crystal  space group  system  functional  E_strain [meV atom⁻¹]  average in-plane stress (tensile positive) [GPa]
Sc2VAsO8  Amm2, No. 38  +0.75% (001) biaxial strain  PET-OMat-S (machine-learned potential)  0.743  1.209